DFT results

- rhombohedral ordered ZnS₀.₅Se₀.₅ (R3m, No. 160), substitutional Bi on the S site (BiS) (site 2 of 2), on 1 of 8 sublattice sites: PBEsol (remark: doubtful: the moment doesn't fit the electron count, so bands are partly filled on this k-mesh) cell spin magnetic moment 0.559 μB, maximum local spin moment 0.161 μB
- (110)-oriented chalcopyrite CuInSe₂ surface, thickness t = 8.3 Å: PBE electron affinity χ 4.41 eV; vs experiment: CuInSe2 (I-42d): electron affinity = 4.58 eV
- AgCoO2 (R-3m): PBEsol E_form -0.86 eV/atom
- trigonal CdSn₂Te₃ (P3̄m1, No. 164), neutral native Cd interstitial (Cdᵢ), calculated in a cell of 24 atoms: PBEsol near-Fermi-level density of states (DOS, window half-width ≈ 0.4 eV) 0.233 states/eV per atom
- C15 CaPt2 (Fd-3m), Hf substituting for Ca, 1 in 8: PBE ΔE_sub 1.00 eV
- hexagonal HfVN₂ (P6̄m2, No. 187), neutral vanadium vacancy (Vac_V), calculated in a cell of 32 atoms: r²SCAN spin polarization near the Fermi level 27.72 %
- hexagonal MoNbS₄ (P6̄m2, No. 187), neutral Mo vacancy (VMo), (0001)-oriented, in-plane biaxial strain of -1.2%, supercell size 24 atoms: PBE+D3(BJ) near-Fermi-level density of states (DOS, window half-width ≈ 0.4 eV) 0.700 states/eV per atom
- Li2TaNbO6 (Amm2), neutral Nb-on-Li antisite, 30-atom cell: PBE average nearest-neighbor outward relaxation at the defect site -0.068 Å, maximum host-atom displacement 0.278 Å
- rhombohedral Al₂O₃ (R3m, No. 160), substitutional Ge on the Al site (GeAl) (5-fold site), on 1 of 14 sublattice sites: r²SCAN maximum local spin moment 0.294 μB
- hexagonal ordered Hf₀.₅Zr₀.₅Fe₂ (P6̄m2, No. 187): PBEsol a 4.877 Å, c lattice constant 7.953 Å
- cubic Na₅C₃N₆ (Im3̄m, No. 229), substitutional P on the C site (PC), on 1 of 6 sublattice sites: PBE average of the 2 shortest interatomic distances from the doping site 1.513 Å, per-atom volume change ΔV/V0 4.078 %
- (110)-oriented L10 PdNi surface, thickness t = 7.5 Å: MACE-MPA-0 (machine-learned potential) surface energy σ 1.79 J m⁻²